Computed values

According to binary-encounter-Bethe (BEB) theory on G0W0 levels//ωB97X-D3(BJ), gaseous AsOF (name: fluorooxoarsenic) (remark: not checked against measurements) has a total electron-impact ionization cross section at 12 eV of 0.0122 Å², a total electron-impact ionization cross section at 15 eV of 0.424 Å², a total electron-impact ionization cross section at 20 eV of 1.54 Å², a total electron-impact ionization cross section at 30 eV of 3.40 Å², a total electron-impact ionization cross section at 50 eV of 5.18 Å² and a total electron-impact ionization cross section at 70 eV of 5.78 Å².
At the transition-state theory on rev-vdW-DF2//r²SCAN+rVV10 level, the reaction NH2N(CH3)2(g) → NH2* + N(CH3)2* (dissociative adsorption; NH2 goes to the N atom and N(CH3)2 to the Al atom) at two top atoms that face each other across a trough (bare Al and bare N) on pristine AlN(10$\bar{1}$0) (1.23 nm² supercell) (remark: r2SCAN+rVV10 missed its lab check on barriers) shows a log10 of the rate of crossing the barrier in s⁻¹ (from the gas at 1 Torr, per free site, 1100 °C) of 2.5, a log10 of the rate of crossing the barrier in s⁻¹ (from the gas at 1 Torr, per free site, 1350 °C) of 2.5, a log10 of the rate of crossing the barrier in s⁻¹ (from the gas at 1 Torr, per free site, 1600 °C) of 2.5, a log10 of the rate constant of crossing the barrier in s⁻¹ (from the adsorbed state, 1100 °C) of 6.4, a log10 of the rate constant of crossing the barrier in s⁻¹ (from the adsorbed state, 1350 °C) of 7.8 and a log10 of the rate constant of crossing the barrier in s⁻¹ (from the adsorbed state, 1600 °C) of 8.7.